Calculated properties

transition-state theory on r²SCAN+rVV10 (no better than guessing on published processes) run on bare Cu(111) versus methylated amorphous SiO₂ (a model of SiOCH), with 2.8 Si-CH₃ and 1.4 OH per nm², initial uptake of bis(cyclopentadienyl)ruthenium after the inhibitor pyridine (100 Pa; a full layer wherever it stays), precursor partial pressure 10 Pa (remark: this method missed its lab check on sticking probabilities; first steps on ideal surfaces, not a film's selectivity; one patch of a glass that a learned potential made; the slab may have a lower form; this approach missed its lab check on selectivity; uptake on Cu(111) is rough; uptake on SiOCH may be too low) finished: log10 of the relative uptake rate on Cu(111) versus SiOCH at 150 °C = -27.7, log10 of the relative uptake rate on Cu(111) versus SiOCH at 250 °C = -23.2, log10 of the relative uptake rate on Cu(111) versus SiOCH at 350 °C = 11.1